DFT results

compound & system & method & remark & result \\
\hline
one N atom replacing one O atom in amorphous In-Ga oxide (In:Ga atomic ratio 1:5) & at an O site originally bonded to Ga at 1.91 Å, Ga at 2.06 Å, Ga at 2.07 Å, In at 2.33 Å & r2SCAN meta-GGA & a learned potential made the glass; not checked against measurements, and a related check on crystals missed; one site in one model & trap level E$_t$ − E$_v$ (−/+) 0.66 eV \\
freestanding HfO$_2$ membrane with (111) faces and 5 cation layers, derived from the monoclinic P21/c polymorph & with 3 NH3 taken up on each face per 49 Å² cell & r2SCAN+rVV10 & not checked against measurements & mean d(M–O_4c) at the surface 2.19 angstrom; ⟨q$_{Bader}$⟩ of surface O_4c -1.35 e \\